DFT results

Q: What does PBEsol on HSE06 geometries give for Os on Si's site in β-Si3N4 (P63/m) (charge +2, spin 1, about Cs symmetry, nucleus: Si with 4 N at 1.71 to 1.80 Å, 3.26 Å from the atom with the most spin, mean of 2 alike) (remark: the ground state is unsure; the isotropic part lacks core polarization)?
A: The isotropic hyperfine interaction with the ²⁹Si nucleus is -9.09 MHz and the axial spin-dipolar term b of the ²⁹Si A-tensor (A∥ = a_iso + 2b) is -1.22 MHz.

Q: What does DD-PBE0 on HSE06 geometries give for Ru incorporated on the Si sublattice (Ru_Si) in zinc-blende SiC (3C polytype, charge +1, spin 1/2, about D2d symmetry, nucleus: Si with 4 C at 1.88 to 1.90 Å, 3.12 Å from the atom with the most spin, mean of 8 alike) (remark: the isotropic part lacks core polarization)?
A: The isotropic hyperfine interaction with the ²⁹Si nucleus is -6.29 MHz and the axial spin-dipolar term b of the ²⁹Si A-tensor (A∥ = a_iso + 2b) is -1.23 MHz.

Task: estimate the DFT-HSE06 result for Co on Hf's site in HfSiO4 (I41/amd) (charge -1, spin 2, about C2v symmetry, nucleus: Si with 4 O at 1.63 to 1.64 Å, 3.61 Å from the atom with the most spin, mean of 2 alike) (remark: the isotropic part lacks core polarization).
Answer: isotropic hyperfine interaction with the ²⁹Si nucleus -3.36 MHz and axial spin-dipolar term b of the ²⁹Si A-tensor (A∥ = a_iso + 2b) -0.79 MHz

Q: What does DFT-HSE06 give for the complex formed by substitutional Ga and substitutional Te (Ga_Si–Te_Si) in c-Si (charge 0, spin 1/2, about C3v symmetry, nucleus: Si with 3 Si at 2.33 to 2.34 Å and 1 Te at 2.62 Å, with the most spin, mean of 3 alike) (remark: the cell is far too small for this state; sensitive to the k-mesh; the isotropic part lacks core polarization)?
A: The isotropic hyperfine interaction with the ²⁹Si nucleus is -9.34 MHz and the axial spin-dipolar term b of the ²⁹Si A-tensor (A∥ = a_iso + 2b) is -7.88 MHz.

Q: What does PBEsol on HSE06 geometries give for C on N's site next to N on O's site in Si2N2O (Cmc21) (charge +1, spin 1/2, about C1 symmetry, nucleus: Si with 1 O at 1.61 Å, 2 N at 1.72 to 1.73 Å and 1 C at 1.89 Å, 2.93 Å from the atom with the most spin) (remark: the isotropic part lacks core polarization)?
A: The isotropic hyperfine interaction with the ²⁹Si nucleus is -38.4 MHz and the axial spin-dipolar term b of the ²⁹Si A-tensor (A∥ = a_iso + 2b) is -5.60 MHz.

Q: What does DD-PBE0 on HSE06 geometries give for the complex formed by Hf incorporated on the Si sublattice and P incorporated on the Si sublattice (Hf_Si–P_Si) in alpha-quartz SiO2 (#154) (charge 0, spin 1/2, about C1 symmetry, nucleus: Si with 4 O at 1.61 to 1.62 Å, 3.04 Å from the atom with the most spin) (remark: this charge is never the stable one; the isotropic part lacks core polarization)?
A: The isotropic hyperfine interaction with the ²⁹Si nucleus is -31.5 MHz and the axial spin-dipolar term b of the ²⁹Si A-tensor (A∥ = a_iso + 2b) is -3.13 MHz.